PBE+D3(BJ) gives SnHfSSe3 (space group #156) an electron band mass of 0.39 m0.
PBE+U predicts that ordered Ba0.5Sr0.5HfO3 (space group #65) has an electron band mass of 0.48 m0.
DFT-PBEsol gives AlGaZnO4 (space group #160) (+1.12% shear strain between [11-20] and [1-100]) an electron band mass of 0.27 m0.
GLLB-SC gives Ge2Bi2Te5 (space group #8) an electron band mass of 0.20 m0.